First-principles data

Recoil-free γ-ray resonance absorption by iridium-193 in Ba3Ir2O7 [I4/mmm] was studied in DFT-r2SCAN, where its isomeric shift of iridium referred to Ir metal equals -1.53 mm/s. Within DFT-r2SCAN, recoil-free γ-ray resonance absorption by iridium-193 in Sc3Ir2Au [P4/mmm] is found to have an isomeric shift of iridium referred to Ir metal of 1.28 mm/s. Recoil-free γ-ray resonance absorption by iridium-193 in LaHfIr2Zn [I-4m2] was studied in DFT-r2SCAN, where its isomeric shift of iridium referred to Ir metal equals 2.10 mm/s. The 193Ir Mössbauer spectrum of NbWRhIr [I-4m2] was studied in DFT-r2SCAN, where its isomeric shift of iridium referred to Ir metal equals 1.18 mm/s. Recoil-free γ-ray resonance absorption by iridium-193 in YIrGa4 [Pmma] was studied in DFT-r2SCAN, where its isomeric shift of iridium referred to Ir metal equals 0.13 mm/s. Recoil-free γ-ray resonance absorption by iridium-193 in Sc3IrPd2Al3 [P-62m] was studied in DFT-r2SCAN, where its isomeric shift of iridium referred to Ir metal equals 1.54 mm/s. Within DFT-r2SCAN, recoil-free γ-ray resonance absorption by iridium-193 in La6Rh2Ir [P2_1/c] is found to have an isomeric shift of iridium referred to Ir metal of 3.87 mm/s. The 193Ir Mössbauer spectrum of CoIrPd [Pmmn] was studied in DFT-r2SCAN, where its isomeric shift of iridium referred to Ir metal equals 0.53 mm/s.